1. MoSSe in Cm, -2.4% isotropic strain within the (100) plane: PBE+D3(BJ) direction-averaged hole mass m$_h$ (harmonic mean) 1.003 m0, E$_{strain}$ 17.93 meV atom⁻¹, mean in-plane stress (negative in compression) -6.538 GPa
2. hcp Hf, at 4.5 GPa: GGA-PBEsol in-plane ρλ product 14.95 10⁻¹⁶ Ω m², ρλ along the c-axis 10.79 10⁻¹⁶ Ω m²
3. MoO$_2$Br$_2$, nanosheet: rSCAN E$_{vac}$ − E$_{VBM}$ 7.35 eV
4. NbZrSi4 in F222, at 2.5 GPa: DFT-LDA DOS within ~0.2 eV of E$_F$ 0.224 states/eV per atom
5. ordered Cd$_{0.5}$Zn$_{0.5}$Se in P$\bar{4}$m2: PBE+D4 ΔH$_f$ -0.60 eV per atom
6. AgAuTa$_6$ in Pm$\bar{3}$: EAM (force field) (remark: without LO-TO splitting) highest optical phonon frequency at Γ 198 cm-1
7. Al$_2$ScYN$_4$ in Pmm2: GGA-PBEsol ΔH$_f$ -1.50 eV per atom
8. CuBeO$_2$ in I$\bar{4}$2d: GGA-PBEsol total magnetic moment per atom 0.25 μB per atom
9. L10 MnAl: GGA-PBE v$_L$ (polycrystal) 6.852 km/s, polycrystalline shear wave velocity 4.013 km/s, Debye temperature (elastic) 560.3 K
10. TiO2 in P42/nmc: PBE+U (remark: doubtful) direction-averaged hole mass m$_h$ (harmonic mean) 1.381 m0 [expt.: TiO2 (anatase, I41/amd): hole mass = 0.8 m_e]
11. LiMn2Te4 in Fd-3m, no spin: r²SCAN (remark: doubtful) DOS within ~0.4 eV of E$_F$ 1.673 states/eV per atom
12. ordered Ba$_{0.5}$Ca$_{0.5}$HfO$_3$ in Pm: DFT-LDA calculated min. direct gap 3.690 eV
13. ordered GaSe$_{0.875}$S$_{0.125}$ in P3m1: PET-MAD-S 1.6+D3(BJ) (machine-learned potential) compression modulus 35 GPa
14. hexagonal WO$_3$ in P6/mmm, at 8 GPa: DFT-LDA (remark: doubtful: it includes the strain energy of another functional's geometry) enthalpy difference with respect to the P4/ncc structure 119.3 meV atom⁻¹
15. ordered Sn$_{0.5}$Ge$_{0.5}$O$_2$, nanosheet, +0.8% uniaxial strain along the shortest lattice vector: GGA-PBEsol in-plane lateral strain -0.203 %
16. Mn$_2$Th in P6$_3$/mmc, spin polarization neglected: GGA-PBEsol volume per atom 15.8 A^3/atom
17. Ti$_2$ZrBa$_3$O$_9$ in P4/mmm, -1.2% isotropic strain within the (001) plane: GGA-PBEsol E$_{strain}$ 4.712 meV atom⁻¹, mean in-plane stress (negative in compression) -4.568 GPa
18. YNaAsBr in R3m, biaxially strained by +2% in the (0001) plane, cell otherwise fixed: DFT-LDA (remark: without LO-TO splitting) highest optical phonon frequency at Γ 201 cm-1
19. Ag$_3$LiBr$_4$ in C2/m: GGA-PBE volume per atom 24.2 A^3/atom
20. zircon-type VTmO$_4$, uniaxial strain ∥ [110]: -2%: PET-OMat-S (machine-learned potential) E$_{strain}$ 1.244 meV atom⁻¹, σ (uniaxial, tension positive) -1.503 GPa
21. SiCO4 in P21: r²SCAN ⟨d$_{NN}$⟩ (C site, 4-fold coordination) 1.381 Å
22. ordered Sn$_{0.25}$Ge$_{0.75}$Se in C2/m, -1% isotropic strain within the (001) plane: PET-OMat-S (machine-learned potential) E$_{strain}$ 1.487 meV atom⁻¹, mean in-plane stress (negative in compression) -0.994 GPa
23. L12 InPt$_3$ in Pm$\bar{3}$m: r²SCAN elastic modulus C$_{44}$ 89.38 GPa, Poisson's ratio (Hill) 0.354, v$_L$ (polycrystal) 4.196 km/s, polycrystalline shear wave velocity 1.992 km/s, Debye temperature (elastic) 263.6 K [expt.: Debye temperature = 272 K (Cu3Au type, calorimetric, extrapolated to 0 K)]
24. K3TaO8 in I-42m: DFT-LDA direction-averaged hole mass m$_h$ (harmonic mean) 3.569 m0